DFT-PBEsol run on monoclinic Al6Co5Ir (C2/m), copper replacing cobalt (CuCo) (site 1 of 3), 1 in 15 finished: density of states within about 0.4 eV of the Fermi level = 0.482 states/eV per atom
DFT-PBEsol run on tetragonal InPd2SrSi (P4/nmm), neutral strontium vacancy (VSr), 30-atom cell finished: density of states within about 0.4 eV of the Fermi level = 0.515 states/eV per atom
HISS run on Sb2Se3 (antimony triselenide), sulfur replacing selenium (SSe) (site 1 of 2) in a sheet, 1 in 18 (remark: doubtful: the result may have an error that comes from the set-up or the analysis) finished: ionization energy = 5.62 eV
DFT-r2SCAN run on tetragonal Zn4Ag4Li (I4/mmm) finished: energy of formation = -0.08 eV/atom
SOGGA11 run on monoclinic ZnMg5Be2S8 (C2) finished: energy of mixing from BeZn3S4 and BeMg3S4 in the I-42m structure = 1.036 meV/atom
DFT-HSE06 run on Ba4NiSbO8 (Cmmm) (remark: doubtful) finished: calculated widest gap near the Fermi level = 1.592 eV
DFT-HSE06 run on RaCd2P2 (P-3m1), (11-20) surface, 4.4 Å film finished: mean distance to the nearest neighbour = 2.689 Å, distance between the film's outermost nuclei = 2.261 Å, shortest distance between two atoms = 2.541 Å
DFT-r2SCAN run on tetragonal MnZrGe2 (P4/nmm), molybdenum replacing manganese (MoMn), 1 in 8 (remark: doubtful: the reference from which the result counts may be unsound) finished: substitution energy = 0.08 eV
HISS run on hexagonal InPdPtLa (P-6m2), gold replacing platinum (AuPt), 1 in 8 finished: density of states within about 0.4 eV of the Fermi level = 0.387 states/eV per atom
DFT-HSE06 run on AlCl3 (aluminium chloride), tin replacing aluminum (SnAl) in a sheet, 1 in 8 finished: calculated widest gap near the Fermi level = 3.326 eV, calculated gap between filled and empty levels = 1.087 eV, net spin moment of the cell = 1 μB, largest spin moment on one atom = 0.373 μB
r2SCAN+SOC run on monoclinic Ti2TaSi3 (P2/m), (100) surface, 11.2 Å film (remark: doubtful) finished: density of states within about 0.2 eV of the Fermi level = 0.585 states/eV per atom
PET-OMat-S (machine-learned potential) run on triclinic Ga4Ni3CoPt4 (P-1) finished: volume = 13.7 Å³/atom